CuAg2Au9 (P4/mmm) by r²SCAN → calculated band gap 0.00 eV
Ba3Sn2Sb2 (C2/m, No. 12) by r2SCAN+rVV10 → energy above hull 31 meV/atom, cohesive energy 3.72 eV/atom, density 5.61 g/cm³, formation energy with spin-orbit coupling -0.984 eV/atom
La2Ni7Al3 (P2/m, No. 10) by r²SCAN → unscreened plasma energy of free electrons 3.60 eV, least unscreened plasma energy over polarisations 3.27 eV, lowest plasmon 14.17 eV, plasmonic quality −ε1/ε2 at 633 nm 0.41, sunlight absorbed by an opaque piece 37 %, daylight through a 10 nm film 29 %
La12Ni6Ag (Im-3, No. 204) by r²SCAN → field gradient Vzz (La) -6.83 ×10²¹ V/m², field gradient's asymmetry (La) 0.40, quadrupole coupling size (La) 34.0 MHz, highest NQR line (La) 7.17 MHz, field gradient Vzz (Ni) 6.63 ×10²¹ V/m², field gradient's asymmetry (Ni) 0.48
YZn6Ga6 (Immm, No. 71) by r²SCAN → plasma frequency 5.57 eV, rms Fermi velocity 8.73 ×10⁵ m/s, resistivity times mean free path 14.9 ×10⁻¹⁶ Ω m², lowest plasma frequency 5.24 eV, highest plasma frequency 6.13 eV, resistivity times mean free path along best axis 12.5 ×10⁻¹⁶ Ω m²
Cd(NO3)2·4H2O (Fdd2, No. 43) by r2SCAN+rVV10 → electron mass (along a) 18 m_e, electron mass (along b) 20 m_e, electron mass (along c) 23 m_e
Ta6Nb5Al (Immm) by r²SCAN → states at the Fermi level per eV per atom of its element (Ta 5d) 1.10, states at the Fermi level per eV per atom of its element (Nb 4d) 0.96, states at the Fermi level per eV per atom of its element (Al 3p) 0.34
Cu3Ag2Au2 (C2/m, No. 12) by r²SCAN → energy of formation 0.00 eV per atom
In2SnO5 (Pnma, No. 62) by r²SCAN → bulk over shear modulus 2.76, longitudinal sound speed 6.11 km/s, transverse sound speed 3.02 km/s, mean sound speed 3.39 km/s, Debye temperature 434 K, minimum lattice thermal conductivity 1.2 W/(m K)
K3LiU2Se6 (C2/m, No. 12) by r2SCAN+rVV10 → states at the Fermi level per eV per atom of its element (U 6d) 0.057, states at the Fermi level per eV per atom of its element (U 5f) 0.95, states at the Fermi level per eV per atom of its element (Se 4p) 0.046
Er3Ni13B2 (P6/mmm, No. 191) by r²SCAN → net moment without 4f moments 0.00 μB per formula unit
SrTh(BO3)2 (R-3, No. 148) by r²SCAN → mean Bader charge (Sr) 1.69 e, mean Bader charge (Th) 2.87 e, mean Bader charge (B) 2.41 e, mean Bader charge (O) -1.56 e
Ca10InNb5O24 (P1, No. 1) by r²SCAN → electrons per atom (filled shells, In 5s) 0.6, band centre from the valence band top (filled shells, In 5s) -5.04 eV, electrons per atom (filled shells, In 5p) 0.7, band centre from the valence band top (filled shells, In 5p) -3.12 eV, electrons per atom (filled shells, Nb 4d) 2.6, band centre from the valence band top (filled shells, Nb 4d) -3.37 eV
CrGe2F6 (C2/c, No. 15) by r2SCAN+U+rVV10 → electron mass (at 7° from the normal to the bc plane) 2.6 m_e, electron mass (at 7° from c) 17 m_e
BaCa2AgF8 (P-1, No. 2) by r²SCAN → elastic constant (C24) -11.8 GPa, elastic constant (C25) -2.3 GPa, elastic constant (C26) 0.5 GPa, elastic constant (C34) 1.4 GPa, elastic constant (C35) 0.7 GPa, elastic constant (C36) 0.6 GPa
ZrSnSeS3 (Pmn2_1, No. 31) by r2SCAN+rVV10 → elastic constant (C11) 136 GPa, elastic constant (C12) 29.1 GPa, elastic constant (C13) 10.3 GPa, elastic constant (C22) 103 GPa, elastic constant (C23) 11.8 GPa, elastic constant (C33) 30.6 GPa
Ba4NiFe3O12 (R-3m, No. 166) by r2SCAN+U → magnetisation 0.54 T, spin polarisation at Fermi level 100 %
SrMnB2O5 (Pbca) by r2SCAN+U → distance to the next valence band of its spin 0.00 eV
ordered Mg0.5Zn0.5Te (Pmc2_1, No. 26) by r2SCAN+rVV10 → bulk over shear modulus 2.63, longitudinal sound speed 3.79 km/s, transverse sound speed 1.91 km/s, mean sound speed 2.14 km/s, Debye temperature 203 K, minimum lattice thermal conductivity 0.43 W/(m K)
Sc5Re2C7 (Cmmm, No. 65) by r²SCAN → nearest neighbours (C–C) 1.35 Å, nearest neighbours (Re–C) 2.00 Å, nearest neighbours (Sc–C) 2.25 Å
Ca5LaMg4 (P4/mmm, No. 123) by r²SCAN → net moment 0.00 μB per atom
RaPdPoO6 (P312) by r2SCAN shifted to the HSE06 gap → refractive index at long wavelengths 2.19, electronic permittivity 4.81, refractive index at 589 nm 2.31, birefringence at long wavelengths 0.161, birefringence at 589 nm 0.201, Abbe number 12
NiV11O18 (P1) by r2SCAN+U → plasma frequency 0.85 eV, rms Fermi velocity 1.10 ×10⁵ m/s, resistivity times mean free path 78.8 ×10⁻¹⁶ Ω m², lowest plasma frequency 0.78 eV, highest plasma frequency 0.94 eV, resistivity times mean free path along best axis 64.8 ×10⁻¹⁶ Ω m²
SrMn5P3 (Cmcm, No. 63) by r²SCAN → volume 16.0 Å³ per atom
Ba2SrBi2 (Ibam) by r2SCAN+rVV10 → quadrupole coupling size (Sr) 30.8 MHz, highest NQR line (Sr) 5.03 MHz, field gradient Vzz (Bi) -7.28 ×10²¹ V/m², field gradient's asymmetry (Bi) 0.15, quadrupole coupling size (Bi) 74.3 MHz, highest NQR line (Bi) 12.4 MHz
CaPt6B2 (P6/mmm, No. 191) by r²SCAN → calculated band gap with spin-orbit coupling 0.00 eV
Mg2Bi (P4/nmm, No. 129) by r2SCAN+rVV10 → wavelength (dip in reflectance) 720 nm, reflectance (dip in reflectance) 44 %
Hf2RhAl3 (P63/mmc) by r²SCAN → states at the Fermi level per eV per atom of its element (Hf 5d) 1.15, states at the Fermi level per eV per atom of its element (Rh 4d) 0.61, states at the Fermi level per eV per atom of its element (Al 3p) 0.19
β-Pd2As by r²SCAN → electrons per atom (filled shells, Pd 4d) 9.2, band centre from the Fermi level (filled shells, Pd 4d) -3.44 eV, electrons per atom (filled shells, As 4s) 1.7, band centre from the Fermi level (filled shells, As 4s) -12.04 eV, electrons per atom (filled shells, As 4p) 3.5, band centre from the Fermi level (filled shells, As 4p) -4.94 eV
VCo4Ga3 (I4/mmm) by r²SCAN → energy of formation -0.25 eV per atom
La2CuPN (P2_1/m, No. 11) by r²SCAN → wavelength (dip in reflectance) 580 nm, reflectance (dip in reflectance) 29 %
ScHf3Zr3 (P6_3/m, No. 176) by r²SCAN → absorption of a small sphere in water (400 to 700 nm) 12 μm²/μm³, absorption of a small sphere in water (700 to 1350 nm) 4.6 μm²/μm³